DFT results

Task: estimate the r2SCAN+rVV10 result for the etch step (*O)SiF3 + HF(g) + NH3(g) → *OH + NH3(g) + SiF4(g) (HF breaking the last Si-O back bond, with NH3 as the proton's relay; once the site has reacted with 2 HF) on α-quartz SiO₂(101̄0) at 7.6 vicinal silanol groups/nm² (cell area 1.31 nm²).
Answer: theoretical electronic band gap of the thin slab prior to the step, with surface states included 6.17 eV and theoretical electronic gap of the thin product slab (surface states included, no gas-phase products present) 6.33 eV

Q: What does HSE06-D3(BJ)//r2SCAN+rVV10 give for the etch step (*Ge)GeF3 + H2O(g) → *GeH + GeF3(OH)(g) (H2O breaking the last Ge-Ge back bond; once the site has reacted with 2 F2) on Ge(111) surface with each topmost Ge atom bonded to one F atom (cell area 1.25 nm²) (remark: an adsorbed atom starts beneath the surface; its k-points omit Γ, so the gap may be too wide)?
A: The theoretical electronic band gap of the thin slab prior to the step, with surface states included is 1.85 eV, the highest occupied orbital energy of the initial slab on the absolute vacuum scale is -7.97 eV and the vacuum-referenced lowest unoccupied eigenvalue of the slab prior to the step is -6.12 eV.

Task: estimate the HSE06-D3(BJ)//r2SCAN+rVV10 result for the etch step (*N)2Si(OH)2 + H2O(g) + H2O(g) → (*N)Si(OH)3 + *NH + H2O(g) (H2O breaking the Si-N back bond, with a second H2O as the proton's relay; once the site has reacted with 1 H2O; the site also has a dative bond to *NH2) on β-Si3N4(0001) with 6.0 NH2 and 6.0 NH per nm² (1.50 nm² cell).
Answer: theoretical electronic band gap of the thin slab prior to the step, with surface states included 4.31 eV, highest occupied orbital energy of the initial slab on the absolute vacuum scale -5.00 eV and vacuum-referenced lowest unoccupied eigenvalue of the slab prior to the step -0.70 eV

Q: What does HSE06-D3(BJ)//r2SCAN+rVV10 give for the etch step (*C)3Si• + SF6(g) → (*C)3SiF + SF5(g) (the dangling bond taking F from SF6) on 4H-SiC(0001) with a single hydrogen atom chemisorbed on each first-layer Si atom (cell area 0.98 nm²) (remark: on the hexagonally stacked one of this polytype's two terraces)?
A: The theoretical electronic band gap of the thin slab prior to the step, with surface states included is 2.21 eV, the highest occupied orbital energy of the initial slab on the absolute vacuum scale is -5.63 eV, the vacuum-referenced lowest unoccupied eigenvalue of the slab prior to the step is -3.42 eV, the theoretical transition-state bandgap of the thin slab with surface states is 1.52 eV, the theoretical electronic gap of the thin product slab (surface states included, no gas-phase products present) is 3.42 eV and the vacuum-aligned highest occupied level of the product slab, free of gaseous products is -6.71 eV.

Q: What does HSE06-D3(BJ)//r2SCAN+rVV10 give for the etch step *Sn + *OH + HBr(g) → *Sn-Br + H2O(g) (HBr turning OH into H2O) on hydroxylated rutile SnO2(110), with 4.7 terminal OH and 4.7 bridging OH per nm² (cell area 1.29 nm²) (remark: sensitive to the slab's thickness; the saddle covers only a later part of the step)?
A: The theoretical transition-state bandgap of the thin slab with surface states is 1.84 eV.

Task: estimate the HSE06-D3(BJ)//r2SCAN+rVV10 result for the reaction O-H* + SiH(NMe2)3 → O-SiH(NMe2)2* + HNMe2 (first ligand exchange) on hydroxylated monoclinic HfO₂(1̄11), with 2.3 terminal OH and 2.3 bridging OH per nm² (cell area 1.31 nm²) (remark: other bonds change too).
Answer: theoretical final-state band gap Eg of the thin slab (with surface states, without any gas-phase product) 4.27 eV, vacuum-aligned highest occupied eigenvalue of the slab in the final state without any gas-phase product -5.62 eV and slab LUMO energy relative to vacuum after the reaction step (any gaseous product removed) -1.35 eV

Task: estimate the HSE06-D3(BJ)//r2SCAN+rVV10 result for the reaction GeH3SiH3(g) → GeH3* + SiH3* (dissociative adsorption) at the two atoms of one dimer (bare Si and bare Si) on 2×1-reconstructed Si(001) with all other surface sites terminated by H (cell area 2.36 nm²) (remark: its k-points omit Γ, so the gap may be too wide).
Answer: theoretical thin-slab band gap with surface states for the starting surface 1.56 eV, top of the slab's occupied states referenced to vacuum before the step -5.34 eV, lowest unoccupied eigenvalue of the slab prior to the step (E_vac = 0) -3.78 eV, theoretical transition-state bandgap of the thin slab with surface states included 1.59 eV and theoretical post-reaction bandgap of the thin slab with surface states included and the products still adsorbed 2.41 eV

Q: What does r2SCAN+rVV10 give for the etch step (*C)3CH + HCl(g) → (*C)3CCl + H2(g) (HCl replacing H) on diamond(111), with one H on each top C atom (0.88 nm² cell) (remark: its k-points omit Γ, so the gap may be too wide; the saddle may be that of another motion)?
A: The theoretical transition-state bandgap of the thin slab with surface states is 0.78 eV.